DFT results

* α-cristobalite SiO2(101) with 4.9 single silanols per nm², band of the wag of NH2 bonded to Mo (one mode per cell) at the reacting site after the step O-MoOCl3* + NH3 → O-MoOCl2(NH2)* + HCl (earlier: MoOCl4 binds at O-H and loses Cl as HCl), 1.6 nm² cell: GGA-PBEsol (remark: not checked against measurements; the product may have lower forms) IIR per cell (E ⊥ surface) 1.6 km/mol
* Ga7AlAs8 (F-43m), point defect C_Ga, ordered-alloy cell, site 4a, As coordination number 4, mean interatomic distance to these As atoms 2.46 Å: r²SCAN with HSE06 band edges (remark: such peaks were too low in GaN; this method missed its lab check on levels) luminescence band maximum for radiative capture of a hole by the defect with charge 0 0.90 eV
* boron nitride (BN) (F-43m), v_B-H_i associate, charge +1, spin 3/2, about C3v symmetry, nucleus: B with 4 N at 1.55 to 1.56 Å, 3.12 Å from the atom with the most spin, mean of 3 alike: HSE06 hybrid DFT (remark: a state with opposed spins is lower; not HSE06's ground state; in a test radical the isotropic part was over 25% off the all-electron value) ¹¹B isotropic HFCC -1.05 MHz, ¹¹B anisotropic hyperfine constant b (A∥ = a + 2b) 0.47 MHz
* diamond(111), with one H on each top C atom, ordered monolayer of the alkyne C6H10 (C-H* + R-C≡CH → C-CH=CHR*, R = butyl), 3.65 molecules per nm², 1 per cell: r²SCAN+rVV10 on rev-vdW-DF2 geometries (remark: not checked against measurements) energy change per molecule on reaction of the gas with the uncoated surface (negative if energy is released) -1.55 eV